Computed values

Compound, System, Functional, Remark, Result
oxygen vacancy in TiN(001)/monoclinic HfO2(010)/TiN(001) capacitor stack with 7.5 nm⁻² of additional oxygen, "distance to the outermost electrode plane 1.6 Å, interface 1, neighbours: 1 Hf, 1 Ti, sheet density 9.4×10¹³ cm⁻²", DFT (r2SCAN), one site in one model; only metastable here; not checked against measurements, "formation energy at the electrode's Fermi level (against O2 molecules) 3.84 eV; scavenging energy to move this site's O into the electrode (negative if favourable) (on an inner site of the electrode's N, which is pushed towards the interface or into it) 3.14 eV; scavenging energy to move this site's O into the electrode (negative if favourable) (in a vacancy of N that the electrode already has) -1.34 eV; energy to move this site's O to the nearer interface (negative if favourable) 1.53 eV"
C substituting for O in a TiN(001)/monoclinic ZrO2(010)/TiN(001) stack carrying 5.5 extra O atoms per nm², "distance to the outermost electrode plane 0.8 Å, interface 1, neighbours: 1 Ti, 2 Zr, sheet density 9.2×10¹³ cm⁻²", LAK, one site in one model; the defect moves or rebonds away from this site; includes another atom's leaving its site; includes a wider rearrangement of the stack; not checked against measurements, formation energy at the electrode's Fermi level (against graphite and O2 molecules) 4.84 eV
"Al-for-Hf substitution in a metal-insulator-metal structure (TiN(111) electrodes, orthorhombic Hf0.5Zr0.5O2, 5.6 excess O per nm²)", "6.3×10¹³ defects/cm² in orthorhombic Hf0.5Zr0.5O2, on a site with 7 O neighbors, 7.8 Å from the electrode's surface plane at interface 1", LAK, one site in one model; not checked against measurements, formation energy at the electrode's Fermi level (against fcc Al and hcp Hf) 0.92 eV